At the PBEsol level, In in I-43d (-1% (001) biaxial strain) (remark: doubtful: the k-mesh, or the interpolation on it, may be too coarse) shows a density of states N(E) averaged over approximately EF ± 0.2 eV of 0.491 states/eV per atom. At the revPBE level, Pb2HfTiO6 in R3m (remark: doubtful: it includes the strain energy of another functional's geometry) shows a formation energy from the elements of -2.25 eV atom⁻¹. At the HSE06 level, an ultrathin sheet of PtS2 (biaxial strain ε∥ = +2%) shows a VBM depth below vacuum of 6.98 eV. According to LDA, Pd2Mn in Pnma (+2% (001) biaxial strain) has a net magnetization of 0.00 μB per atom. At the PBEsol level, InZnPdCo in F-43m (P = 4 GPa) (remark: doubtful) shows a density of states at the Fermi energy of 0.888 states/eV per atom. At the PBE level, an ultrathin sheet of CrSnTe3 shows a largest single-site spin moment (m_max) of 2.976 Bohr magnetons. According to PBEsol, Zr3NbO8 in P-4m2 (-1% (001) biaxial strain) has an average in-plane stress (tensile positive) of -6.001 GPa. According to PBE, AgSb3 in Pm-3m (cell parameters taken from AgBi3) (remark: doubtful) has a Fermi velocity averaged over the Fermi surface of 5.724 10⁵ m/s. At the PET-MAD-S 1.6 (machine-learned potential) level, Pb4NF4Cl in Cm (remark: doubtful: it includes the strain energy of another functional's geometry) shows a formation energy from the elements of -1.56 eV atom⁻¹. At the LAK level, WTaTe4 in P-6m2 (remark: doubtful: it includes the strain energy of another functional's geometry) shows a formation energy from the elements of -0.12 eV atom⁻¹. According to r2SCAN, fluorite CdF2 (P = 1.5 GPa) has an a-axis lattice constant of 5.381 Å, a crystallographic density Dx of 6.413 g cm⁻³, an avg. NN distance rNN of 2.330 Å, a shortest Cd–neighbor distance in the first coordination shell of 2.330 Å, a longest Cd–neighbour distance in the first coordination sphere of 2.330 Å and a relative volume change of -1.265 %. Experimentally, CdF2 (Fm-3m) at ambient pressure has a density of 6.39 g/cm³. Experimentally, CdF2 (cF12, Fm-3m) at ambient pressure has a = 5.39 Å. At the PBE level, TaVSe4 in Cmmm (uniaxial [001] strain of +0.75%) shows an atomic volume of 22.9 Å³ per atom.